formula, space group, system, theory, remark, result
Ca2LaZn3, P4/mmm, "(110) surface, 10.2 Å film", WC, -, density of electronic states g(E) within roughly 0.2 eV on either side of the Fermi level 0.863 states/eV per atom
Y3Pt2Ni, -, "(110) surface slab, ≈12-Å-thick layer, film plane {110} in the underlying cubic frame, outermost Pt exchanged for Ir", SG4, -, density of electronic states g(E) within roughly 0.2 eV on either side of the Fermi level 0.668 states/eV per atom
Ag7Al, "I4/mmm, tetragonal", "(100) face, 4.0 Å thin film", DFT (PBEsol), -, density of electronic states g(E) within roughly 0.2 eV on either side of the Fermi level 0.334 states/eV per atom
Sr2IrAuIn4, "Amm2, orthorhombic", -, r2SCAN meta-GGA, -, density of electronic states g(E) within roughly 0.2 eV on either side of the Fermi level 0.477 states/eV per atom
PuOI, "P4/nmm, tetragonal", "2D sheet, 1L", rev-vdW-DF2, doubtful, density of electronic states g(E) within roughly 0.2 eV on either side of the Fermi level 2.054 states/eV per atom; spin polarization near the Fermi level 100 %
CsCl-type PtAl, -, "(110) face, 10.8 Å thin film", vdW-DF-cx, -, density of electronic states g(E) within roughly 0.2 eV on either side of the Fermi level 0.362 states/eV per atom
Pt4Ni5, "I4/mmm, tetragonal", "(100) face, 11.7 Å thin film", r2SCAN meta-GGA, -, density of electronic states g(E) within roughly 0.2 eV on either side of the Fermi level 0.915 states/eV per atom; spin polarization near the Fermi level -54.99 %; maximum atom-resolved spin moment 1.013 μ_B
FeCo2, C2/m, "(001) surface, 7.9 Å film", SOGGA, -, density of electronic states g(E) within roughly 0.2 eV on either side of the Fermi level 1.070 states/eV per atom; spin polarization near the Fermi level -67.42 %; maximum atom-resolved spin moment 2.621 μ_B